PBE predicts that hexagonal KSrCO3F (P-6m2) (constrained to the KCaCO3F lattice) (remark: doubtful) has a directionally averaged hole effective mass (harmonic mean) of 1.746 m₀.